Computed values

Q: What does MACE-MPA-0 (machine-learned potential) give for In3SrBa2Ge3H3 (space group R3)?
A: The minimum optical phonon frequency ω_min at the Γ point (imaginary modes negative) is 55.88 cm⁻¹.

Task: estimate the PET-OMat-S+D3(BJ) (machine-learned potential) result for AgCuIn2Te4 (space group I-42m).
Answer: minimum optical phonon frequency ω_min at the Γ point (imaginary modes negative) 30.03 cm⁻¹

Task: estimate the DFT-PBEsol result for Al5As4Bi (space group I-4).
Answer: minimum optical phonon frequency ω_min at the Γ point (imaginary modes negative) 76.86 cm⁻¹

Task: estimate the PET-OMat-S (machine-learned potential) result for NiZrSi (space group P-62m).
Answer: minimum optical phonon frequency ω_min at the Γ point (imaginary modes negative) 117.2 cm⁻¹

Task: estimate the DFT-PBEsol result for AlFeRu2 (space group Fm-3m) (remark: not the ground state).
Answer: minimum optical phonon frequency ω_min at the Γ point (imaginary modes negative) 207.7 cm⁻¹

Q: What does rVV10 give for C13H16Ru (space group P-1)?
A: The minimum optical phonon frequency ω_min at the Γ point (imaginary modes negative) is 35.49 cm⁻¹.

Task: estimate the PET-OMat-S (machine-learned potential) result for CaSrPBr (space group R3m).
Answer: minimum optical phonon frequency ω_min at the Γ point (imaginary modes negative) 60.68 cm⁻¹

Q: What does rVV10 give for C10H6Cl2N2S2 (space group P-1)?
A: The minimum optical phonon frequency ω_min at the Γ point (imaginary modes negative) is 52.18 cm⁻¹.

Task: estimate the DFT-PBEsol result for TaTiCo3Cu (space group R3m).
Answer: minimum optical phonon frequency ω_min at the Γ point (imaginary modes negative) -84.00 cm⁻¹

Task: estimate the DFT-r2SCAN result for ordered NaIn0.5Al0.5S2 (space group I-4).
Answer: minimum optical phonon frequency ω_min at the Γ point (imaginary modes negative) 92.66 cm⁻¹

Task: estimate the SevenNet-0 (machine-learned potential) result for L10 NiFe (space group P4/mmm) (at p = 4 GPa).
Answer: minimum optical phonon frequency ω_min at the Γ point (imaginary modes negative) 180.2 cm⁻¹

Q: What does MACE-MPA-0 (machine-learned potential) give for Au2SrO2 (space group I4_1/amd)?
A: The minimum optical phonon frequency ω_min at the Γ point (imaginary modes negative) is 22.25 cm⁻¹.

Q: What does MACE-MPA-0 (machine-learned potential) give for Ti2PtCoSi4 (space group Pm) (remark: doubtful: it relaxed to a cell whose proportions differ from the given one's by over 8%)?
A: The minimum optical phonon frequency ω_min at the Γ point (imaginary modes negative) is 91.07 cm⁻¹.

Task: estimate the DFT-PBEsol result for Y2ScAlN4 (space group C2/m).
Answer: minimum optical phonon frequency ω_min at the Γ point (imaginary modes negative) 99.65 cm⁻¹

Task: estimate the SevenNet-l3i5 (machine-learned potential) result for NbSc4P5 (space group Immm).
Answer: minimum optical phonon frequency ω_min at the Γ point (imaginary modes negative) 54.73 cm⁻¹

Task: estimate the DFT-PBEsol result for Cd3Mg3S2Te4 (space group P3m1).
Answer: minimum optical phonon frequency ω_min at the Γ point (imaginary modes negative) 21.19 cm⁻¹

Q: What does PET-OMAD-S (machine-learned potential) give for PbZnSSe (space group R3m)?
A: The minimum optical phonon frequency ω_min at the Γ point (imaginary modes negative) is 43.34 cm⁻¹.

Q: What does DFT-HSE06 give for Al5NiCoTa (space group Pmm2)?
A: The minimum optical phonon frequency ω_min at the Γ point (imaginary modes negative) is 118.8 cm⁻¹.

Task: estimate the PET-OMat-S (machine-learned potential) result for Ru4OsCrTa6 (space group Immm).
Answer: minimum optical phonon frequency ω_min at the Γ point (imaginary modes negative) 70.11 cm⁻¹

Q: What does SevenNet-l3i5 (machine-learned potential) give for BiCu2Ba2SbF2 (space group P4mm)?
A: The minimum optical phonon frequency ω_min at the Γ point (imaginary modes negative) is -66.37 cm⁻¹.

Task: estimate the r2SCAN+D3(BJ) result for tetragonal CHN (at p = 1 GPa).
Answer: minimum optical phonon frequency ω_min at the Γ point (imaginary modes negative) 245.0 cm⁻¹

Task: estimate the DFT-PBEsol result for Pb3Ge2Sn (space group I-4m2).
Answer: minimum optical phonon frequency ω_min at the Γ point (imaginary modes negative) 10.91 cm⁻¹

Task: estimate the DFT-r2SCAN result for LiEuTeF (space group P4/nmm).
Answer: minimum optical phonon frequency ω_min at the Γ point (imaginary modes negative) 71.70 cm⁻¹

When unstrained BaTiO3 (P4mm) is measured, the electronic permittivity is 5.8 (from n squared) and the refractive index is 2.4 (average).
Task: estimate the DFT-PBEsol result for tetragonal perovskite BTO (+2.4% uniaxial strain parallel to [110]).
Answer: minimum optical phonon frequency ω_min at the Γ point (imaginary modes negative) -194.9 cm⁻¹, mean clamped-ion dielectric constant 6.430 and n_∞ (orientational average) 2.536

Task: estimate the MACE-MPA-0 (machine-learned potential) result for MgMnRhPt (space group F-43m).
Answer: minimum optical phonon frequency ω_min at the Γ point (imaginary modes negative) 148.5 cm⁻¹

Task: estimate the DFT-PBEsol result for YPtMn (space group Pmma) (remark: not the ground state).
Answer: minimum optical phonon frequency ω_min at the Γ point (imaginary modes negative) 69.24 cm⁻¹

Task: estimate the Stillinger-Weber (force field) result for ordered Cd0.5Hg0.5S0.25Se0.5Te0.25 (space group Amm2).
Answer: minimum optical phonon frequency ω_min at the Γ point (imaginary modes negative) 49.90 cm⁻¹

Q: What does PET-OMAD-S (machine-learned potential) give for Al5InP2As4 (space group P3m1)?
A: The minimum optical phonon frequency ω_min at the Γ point (imaginary modes negative) is 35.27 cm⁻¹.

Q: What does DFT-r2SCAN give for Co5Y2As2 (space group P4/mmm) (remark: doubtful)?
A: The minimum optical phonon frequency ω_min at the Γ point (imaginary modes negative) is 74.82 cm⁻¹.

Q: What does PET-MAD-S 1.6 (machine-learned potential) give for RbTlCu4Cl4I2 (space group Pm)?
A: The minimum optical phonon frequency ω_min at the Γ point (imaginary modes negative) is 26.69 cm⁻¹.

Q: What does DFT-PBEsol give for Mo4Ru3 (space group I4/mmm)?
A: The minimum optical phonon frequency ω_min at the Γ point (imaginary modes negative) is 40.62 cm⁻¹.

Q: What does PBEsol+D3 give for carbon dioxide (space group P4_2/mnm) (at p = 2 GPa)?
A: The minimum optical phonon frequency ω_min at the Γ point (imaginary modes negative) is 125.5 cm⁻¹.